Calculated properties

monoclinic Al7LiN6O2 in P2/m by r²SCAN → formation energy -1.94 eV atom⁻¹
monoclinic AgAl2O4 in P2/m by r²SCAN → formation energy -2.33 eV atom⁻¹
cubic In5La3O12 in Ia-3d by r²SCAN → formation energy -2.52 eV atom⁻¹
K4PtIn2 in P-3m1 by r2SCAN+rVV10 → formation energy -0.20 eV atom⁻¹